Crystal & Space group & Method & Remark & Result \\
\hline
Hf$_3$Sr$_4$O$_{10}$ & I4/mmm & r2SCAN meta-GGA & - & optical dielectric constant calculated with r2SCAN 3.94 \\
YSc2N3 & C2/m & r2SCAN meta-GGA & - & bulk modulus B$_0$ 194 GPa \\
MgZrO3 & R-3 & G0W0 with spin-orbit coupling & - & calculated electronic band gap 7.02 eV \\
Cu$_{12}$PdO$_{16}$P$_3$ & Cm & r2SCAN meta-GGA & the magnetic order is undecided & largest local moment 0.29 μB; magnetic polarization J 0.08 T; absolute value of the spin polarization at E$_F$ 67 %; lowest energy among non-FM spin configurations, referenced to FM 0.0 meV per magnetic atom \\